Calculated properties

Calculations on TaNiRhPd [#47] with DFT (r2SCAN) yield a reflectance (450 nm) of 63 %, a reflectance (550 nm) of 62 %, a reflectance (633 nm) of 62 % and a reflectance (650 nm) of 61 %.